Task: estimate the ωB97M-V without VV10//ωB97X-D3(BJ) result for gaseous SiHMe2Cl (name: chlorodimethylsilane) (remark: not checked against measurements).
Answer: mean static electronic polarisability 9.82 Å3

Q: What does ωB97M-V without VV10//ωB97X-D3(BJ) give for gaseous TiCl2(OtBu) (name: (tert-butoxo)dichlorotitanium) (remark: not checked against measurements)?
A: The mean static electronic polarisability is 17.7 Å3.

Q: What does ωB97M-V without VV10//ωB97X-D3(BJ) give for gaseous W(SiMe3)F5 (name: pentafluoro(trimethylsilyl)tungsten) (remark: not checked against measurements)?
A: The mean static electronic polarisability is 16.6 Å3.

Q: What does ωB97M-V without VV10//ωB97X-D3(BJ) give for gaseous ZrH3 (name: zirconium trihydride) (remark: not checked against measurements)?
A: The mean static electronic polarisability is 9.11 Å3.

Q: What does ωB97M-V without VV10//ωB97X-D3(BJ) give for gaseous Si(CH2Ph)F3 (name: (benzyl)trifluorosilane) (remark: not checked against measurements)?
A: The mean static electronic polarisability is 15.2 Å3.

Q: What does ωB97M-V without VV10//ωB97X-D3(BJ) give for gaseous Ga(SMe)3 (name: tris(methanethiolato)gallium) (remark: not checked against measurements)?
A: The mean static electronic polarisability is 19.8 Å3.

Task: estimate the ωB97M-V without VV10//ωB97X-D3(BJ) result for gaseous CrO2Me2 (name: dimethyldioxochromium) (remark: not checked against measurements).
Answer: mean static electronic polarisability 10.2 Å3

Task: estimate the ωB97M-V without VV10//ωB97X-D3(BJ) result for gaseous FCO (name: fluoroformyl radical) (remark: not checked against measurements).
Answer: mean static electronic polarisability 2.64 Å3

Q: What does ωB97M-V without VV10//ωB97X-D3(BJ) give for gaseous ZnMe(O2CH) (name: (formato)(methyl)zinc) (remark: not checked against measurements)?
A: The mean static electronic polarisability is 8.04 Å3.

Task: estimate the ωB97M-V without VV10//ωB97X-D3(BJ) result for gaseous SiMe(OEt)3 (name: triethoxy(methyl)silane) (remark: not checked against measurements).
Answer: mean static electronic polarisability 18.1 Å3

Task: estimate the ωB97M-V without VV10//ωB97X-D3(BJ) result for gaseous TaCl (name: tantalum monochloride) (remark: not checked against measurements; a ground state's spin is unsure).
Answer: mean static electronic polarisability 13.2 Å3

Task: estimate the ωB97M-V without VV10//ωB97X-D3(BJ) result for gaseous Bi(SiH3)3 (name: tris(silyl)bismuth) (remark: not checked against measurements).
Answer: mean static electronic polarisability 21.2 Å3

Q: What does ωB97M-V without VV10//ωB97X-D3(BJ) give for gaseous BMe2(iPr) (name: isopropyldimethylborane) (remark: not checked against measurements)?
A: The mean static electronic polarisability is 11.6 Å3.

Task: estimate the ωB97M-V without VV10//ωB97X-D3(BJ) result for gaseous HfCpBr3 (name: tribromo(cyclopentadienyl)hafnium) (remark: not checked against measurements).
Answer: mean static electronic polarisability 22.6 Å3

Task: estimate the ωB97M-V without VV10//ωB97X-D3(BJ) result for gaseous AlMeF2 (name: difluoro(methyl)aluminium) (remark: not checked against measurements).
Answer: mean static electronic polarisability 5.29 Å3

Task: estimate the ωB97M-V without VV10//ωB97X-D3(BJ) result for gaseous Mo(PMe3) (name: (trimethylphosphine)molybdenum) (remark: not checked against measurements; a ground state's spin is unsure).
Answer: mean static electronic polarisability 25.1 Å3

Q: What does ωB97M-V without VV10//ωB97X-D3(BJ) give for gaseous OsO2Cl2 (name: dichlorodioxoosmium) (remark: not checked against measurements)?
A: The mean static electronic polarisability is 10.6 Å3.

Q: What does ωB97M-V without VV10//ωB97X-D3(BJ) give for gaseous RhS (name: rhodium monosulfide) (remark: not checked against measurements)?
A: The mean static electronic polarisability is 8.17 Å3.

Q: What does ωB97M-V without VV10//ωB97X-D3(BJ) give for gaseous AsF2 (name: arsenic difluoride) (remark: not checked against measurements)?
A: The mean static electronic polarisability is 4.48 Å3.

Q: What does ωB97M-V without VV10//ωB97X-D3(BJ) give for gaseous BCl(NEt2) (name: chloro(diethylamido)boron) (remark: not checked against measurements)?
A: The mean static electronic polarisability is 13.5 Å3.

Task: estimate the ωB97M-V without VV10//ωB97X-D3(BJ) result for gaseous CuCp(CO) (name: carbonyl(cyclopentadienyl)copper) (remark: not checked against measurements).
Answer: mean static electronic polarisability 14.1 Å3

Task: estimate the ωB97M-V without VV10//ωB97X-D3(BJ) result for gaseous HfCp2(OH)2 (name: bis(cyclopentadienyl)dihydroxohafnium) (remark: not checked against measurements).
Answer: mean static electronic polarisability 21.6 Å3

Task: estimate the ωB97M-V without VV10//ωB97X-D3(BJ) result for gaseous SiF(NMe2) (name: (dimethylamido)fluorosilicon) (remark: not checked against measurements).
Answer: mean static electronic polarisability 9.63 Å3

Q: What does ωB97M-V without VV10//ωB97X-D3(BJ) give for gaseous RhMe(CO)3 (name: tricarbonyl(methyl)rhodium) (remark: not checked against measurements)?
A: The mean static electronic polarisability is 14.1 Å3.

Q: What does ωB97M-V without VV10//ωB97X-D3(BJ) give for gaseous ZrCl4(NHMe2) (name: tetrachloro(dimethylamine)zirconium) (remark: not checked against measurements)?
A: The mean static electronic polarisability is 19.6 Å3.

Task: estimate the ωB97M-V without VV10//ωB97X-D3(BJ) result for gaseous PH2(SH) (name: (sulfanyl)phosphine) (remark: not checked against measurements).
Answer: mean static electronic polarisability 7.53 Å3

Q: What does ωB97M-V without VV10//ωB97X-D3(BJ) give for gaseous Si(vinyl)F2 (name: difluoro(vinyl)silicon) (remark: not checked against measurements)?
A: The mean static electronic polarisability is 8.00 Å3.

Q: What does ωB97M-V without VV10//ωB97X-D3(BJ) give for gaseous PdI2 (name: palladium diiodide) (remark: not checked against measurements)?
A: The mean static electronic polarisability is 15.4 Å3.

Q: What does ωB97M-V without VV10//ωB97X-D3(BJ) give for gaseous Hf(NMe2)2(OiPr) (name: bis(dimethylamido)(isopropoxo)hafnium) (remark: not checked against measurements)?
A: The mean static electronic polarisability is 25.0 Å3.

Task: estimate the ωB97M-V without VV10//ωB97X-D3(BJ) result for gaseous PMe2(NCO) (name: (isocyanato)dimethylphosphine) (remark: not checked against measurements).
Answer: mean static electronic polarisability 11.2 Å3

Task: estimate the ωB97M-V without VV10//ωB97X-D3(BJ) result for gaseous Nb(OH)4 (name: tetrahydroxoniobium) (remark: not checked against measurements).
Answer: mean static electronic polarisability 8.93 Å3

Task: estimate the ωB97M-V without VV10//ωB97X-D3(BJ) result for gaseous BHF (name: fluorohydridoboron) (remark: not checked against measurements).
Answer: mean static electronic polarisability 3.03 Å3